crystal & space group & system & method & remark & highest-frequency Γ mode without LO–TO splitting [cm^-1] \\
\hline
Ti3Ir & No. 123 & - & HSE & without LO-TO splitting & 295 \\
SrAuGa6 & No. 123 & - & MACE-MPA-0 (machine-learned potential) & without LO-TO splitting & 206 \\
Pt4Cu3Ag2 & No. 44 & - & PET-OMat-S (machine-learned potential) & without LO-TO splitting & 193 \\
Sr2CoGa2O6 & No. 12 & - & PET-OMat-S (machine-learned potential) & without LO-TO splitting & 717 \\
Rb2NaNF6 & No. 225 & - & GGA-PBEsol & without LO-TO splitting & 478 \\
Pb4N2BrI & No. 166 & - & MACE-MPA-0 (machine-learned potential) & without LO-TO splitting & 290 \\
C18H12N2O2 & No. 5 & under 6 GPa & rVV10 & without LO-TO splitting & 3222 \\
Ag7Cu & No. 69 & - & r²SCAN & without LO-TO splitting & 175 \\
Ca8Co & No. 225 & - & HISS & without LO-TO splitting & 192 \\
NaLiNb2S4 & No. 164 & - & GGA-PBEsol & without LO-TO splitting & 429 \\
In2PbMo2O8 & R-3m & - & MACE-MPA-0 (machine-learned potential) & without LO-TO splitting & 852 \\
Zr3Br2Cl4 & No. 156 & - & SevenNet-0+D3(BJ) (machine-learned potential) & without LO-TO splitting & 274 \\
AuAgCu2In & No. 160 & - & MACE-MPA-0 (machine-learned potential) & without LO-TO splitting & 188 \\
C7H4NiO2S7 & No. 15 & under 4 GPa & r²SCAN+D3(BJ) & without LO-TO splitting & 3167 \\
BaSrTi2O6 (BST50) & No. 99 & +1.6% equibiaxial strain in (001) & GGA-PBEsol & without LO-TO splitting & 744 \\
WPt4Ni3 & No. 139 & - & PET-OMat-S (machine-learned potential) & without LO-TO splitting & 222 \\